Calculated properties

cubic SnCrSr2O6 [Fm-3m, #225] by LDA => DOS near EF (about ±0.2 eV) 0.426 states/eV per atom, degree of spin polarisation around EF 100 %, maximum spin magnetic moment on a single atom 1.858 μ_B
ZrSiTe [P4/nmm] by r2SCAN+rVV10 (remark: doubtful: it relaxed to a cell whose proportions differ from the given one's by over 8%) => lowest zone-center optical phonon frequency (negative if imaginary) 73.46 cm⁻¹
monoclinic NbZr2HfO8 [Cm, #8] by PBEsol (remark: doubtful) => DOS near EF (about ±0.4 eV) 0.280 states/eV per atom
trigonal MoWS2Se2 [P3m1, #156], (0001) biaxial strain, ε = +0.5% by GFN1-xTB (tight binding) => cell volume per atom 18 Å³/atom
rhombohedral NiCo2Ru2Si10 [R3m, #160], (0001) biaxial strain, ε = +3% by WC => DOS near EF (about ±0.4 eV) 0.401 states/eV per atom
monoclinic PtHfSe4 [P2/m, #10] by rVV10 => formation energy -0.7 eV atom⁻¹
tetragonal AlYN2 [I4_1/amd, #141] by HSE06@PBE => calculated energy gap 2.3 eV
trigonal CdAs2O6 [P-31m, #162] by r2SCAN => modulus of rigidity (Hill average) 70.62 GPa, E_VRH 183.8 GPa, single-crystal elastic constant C11 352.7 GPa, single-crystal elastic constant C12 150.7 GPa, single-crystal elastic constant C13 78.69 GPa
monoclinic NiPt3Ge2Si2 [Pm, #6], (001) biaxial strain, ε = -1.5% by r2SCAN => calculated energy gap 0.0 eV
orthorhombic Mn6Ca4O13 [Fmm2, #42] by PBE+U => lattice constant a 12.42 Å, b 12.42 Å, lattice constant c 8.764 Å
La3CrSnO8 [Cmcm] by PBE+U => cell volume per atom 16 Å³/atom
tetragonal NiFeMn [I4mm, #107], +1.5% [001] uniaxial strain by MEAM (force field) (remark: not the ground state) => cell volume per atom 12 Å³/atom
orthorhombic GaLiAsCl [I2_12_12_1, #24], pressure: 3 GPa by PBE (remark: without LO-TO splitting) => highest-frequency Γ mode without LO–TO splitting 384 cm⁻¹
Rh3Ge [Pm-3m], on the lattice of Pd3Ge by LDA => calculated energy gap 0.0 eV
orthorhombic HfGeSi2O8 [Pmmm, #47] by PBEsol => electron effective mass m* 0.52 m0
rhombohedral CdK2Se2O6 [R-3m, #166] by PBEsol (remark: without LO-TO splitting) => highest-frequency Γ mode without LO–TO splitting 798 cm⁻¹